Calculated properties

Calculations on TiMnCoGa in F-43m with PBEsol+SOC yield a DOS within ~0.2 eV of EF of 1.069 states/eV per atom, a largest atomic spin magnetic moment of 0.914 Bohr magnetons and a maximum absolute local orbital moment of 0.046 Bohr magnetons.
Calculations on trigonal Ac2SeTeCl2 in P-3m1 with DFT-HSE06 yield a c33 of 47.66 GPa, a c44 of 21.83 GPa and a Hill-averaged Poisson ratio of 0.422.
Calculations on rhombohedral VWS3Se in R3m with r2SCAN+D3(BJ) yield a magnetic moment of 0.16 μ_B/atom.
Calculations on monoclinic Sn2Cd3SeTe4 in Cm with AM05 yield a mh* (harmonic average over directions) of 0.606 m_e.